crystal; space group; system; theory; strain energy [meV atom⁻¹]; σ_uniaxial (tensile > 0) [GPa]
GeSi3O8; P2/m; -2.4% uniaxial strain along [100]; PBE; 4.320; -6.568